First-principles data

Within HSE06, CuAuSn (F-43m, cubic) is found to have a lowest optical phonon at the zone centre (negative if imaginary) of 110.5 cm⁻¹.

Within PET-OMAD-S (machine-learned potential), Nb2VAu2 (Fmmm, orthorhombic) is found to have a volume of 16 Å³/atom.